DFT results

MS2 gives L12 trinickel silicide (remark: doubtful) a density of states within about 0.2 eV of the Fermi energy of 0.497 states/eV per atom.